DFT results

Compound & Space group & Method & Result \\
\hline
HC(NH2)2FeS2 & P-1 & r2SCAN+rVV10 & bulk modulus B 19 GPa \\
TaMoCrC & P63mc & r²SCAN & largest atom-resolved magnetic moment 3.34 μB; magnetisation μ0M 0.00 T; absolute DOS spin polarization at EF 0.00 %; ferromagnetic stabilization energy relative to the lowest competing magnetic order -122 meV per magnetic atom \\